DFT results

Crystal & Symmetry & Case & Theory & Result \\
\hline
CuClI & P$\bar{1}$ & +0.75% uniaxial strain along [100] & r2SCAN+D3(BJ) & longest distance from Cl to its first shell of neighbours 2.308 Å; mean transverse strain -0.144 % \\
C10H6Cl2N2O4 & P-1 & -1% biaxial strain in the (001) plane & r2SCAN+D3(BJ) & longest distance from Cl to its first shell of neighbours 1.721 Å \\
auric chloride (AuCl$_3$) & P2$_1$/c & at 1.5 GPa & r2SCAN+D3(BJ) & longest distance from Cl to its first shell of neighbours 2.347 Å; change in volume -8.344 % \\
C$_{18}$H$_{10}$Cl$_2$ & P$\bar{1}$ & - & HSE06+D3 & longest distance from Cl to its first shell of neighbours 1.718 Å \\
YAlCl6 & C2 & -2% biaxial strain in the (001) plane & HSE06+D3 & longest distance from Cl to its first shell of neighbours 2.622 Å; strain normal to the (001) plane 0.790 % \\
Cs2GeClBr3 & Immm & - & HSE06 & longest distance from Cl to its first shell of neighbours 2.668 Å \\
Pb2ZnO2Cl2 & C2/m & -1.5% biaxial strain in the (001) plane & r2SCAN+rVV10 & longest distance from Cl to its first shell of neighbours 2.691 Å; strain normal to the (001) plane 1.631 % \\
elemental chlorine (Cl) & Cmce & at 1.5 GPa & HSE06+D3 & longest distance from Cl to its first shell of neighbours 1.970 Å; change in volume -17.54 % \\
C14H8ClNO2 & P212121 & at 3 GPa & r2SCAN+D3(BJ) & longest distance from Cl to its first shell of neighbours 1.724 Å; change in volume -13.86 % \\
ScICl & P1 & -0.75% biaxial strain in the (001) plane & r2SCAN+D3(BJ) & longest distance from Cl to its first shell of neighbours 2.777 Å; strain normal to the (001) plane 0.452 % \\
Pb$_2$HgS$_2$Cl$_2$ & C2/m & +1% biaxial strain in the (001) plane & HSE06 & longest distance from Cl to its first shell of neighbours 3.789 Å; strain normal to the (001) plane 0.178 % \\
VClBr$_3$ & Pmn2$_1$ & at 2 GPa & r2SCAN+D3(BJ) & longest distance from Cl to its first shell of neighbours 2.132 Å; change in volume -13.37 % \\